First-principles data

Calculations on ZnTa2C (R-3m) with PBEsol (remark: without LO-TO splitting) yield a highest-frequency Γ mode without LO–TO splitting of 695 cm^-1. With r2SCAN, we obtain for Nb4Ta3 (I4/mmm) (ε_biax = -0.8% in the (001) plane) (remark: without LO-TO splitting) a highest-frequency Γ mode without LO–TO splitting of 202 cm^-1. With PET-MAD-S 1.6 (machine-learned potential), we obtain for Ti3TaIn2 (P4/mmm) (remark: without LO-TO splitting) a highest-frequency Γ mode without LO–TO splitting of 227 cm^-1. With PET-OMAD-S (machine-learned potential), we obtain for CdZnSeTe (Cc) (remark: without LO-TO splitting) a highest-frequency Γ mode without LO–TO splitting of 209 cm^-1. Calculations on SrCa2Cl6 (P-62m) (lattice parameters set to Ca2SrBr6 values) with r2SCAN (remark: without LO-TO splitting) yield a highest-frequency Γ mode without LO–TO splitting of 188 cm^-1. Calculations on CoLa2Ba (R3m) with HSE06 (remark: without LO-TO splitting) yield a highest-frequency Γ mode without LO–TO splitting of 150 cm^-1. With SevenNet-l3i5 (machine-learned potential), we obtain for PdIrGe (P-62m) (remark: without LO-TO splitting) a highest-frequency Γ mode without LO–TO splitting of 268 cm^-1. Calculations on WYN3 (R3c) with PBEsol (remark: without LO-TO splitting) yield a highest-frequency Γ mode without LO–TO splitting of 973 cm^-1. Calculations on Ca2NaKI2Br4 (Amm2) with r2SCAN (remark: without LO-TO splitting) yield a highest-frequency Γ mode without LO–TO splitting of 219 cm^-1. With HISS, we obtain for Zn3V (Fm-3m) (remark: without LO-TO splitting) a highest-frequency Γ mode without LO–TO splitting of 230 cm^-1. Calculations on BiPtMgLi (F-43m) with rev-vdW-DF2 (remark: without LO-TO splitting) yield a highest-frequency Γ mode without LO–TO splitting of 290 cm^-1. Calculations on GeClI (Pnma) with rVV10 (remark: without LO-TO splitting) yield a highest-frequency Γ mode without LO–TO splitting of 261 cm^-1. With PBEsol, we obtain for In4PSb3 (P3m1) (on the lattice of In4AsSb3) (remark: without LO-TO splitting) a highest-frequency Γ mode without LO–TO splitting of 284 cm^-1. Calculations on ZrCoNiSi2 (I-4m2) (+1% uniaxial strain along [001]) with HSE06 (remark: without LO-TO splitting) yield a highest-frequency Γ mode without LO–TO splitting of 479 cm^-1. Calculations on AuAgLa2 (R3m) with PET-MAD-S 1.6 (machine-learned potential) (remark: without LO-TO splitting) yield a highest-frequency Γ mode without LO–TO splitting of 117 cm^-1. With r2SCAN+D3(BJ), we obtain for CdI2-type titanium(IV) telluride (remark: without LO-TO splitting) a highest-frequency Γ mode without LO–TO splitting of 274 cm^-1.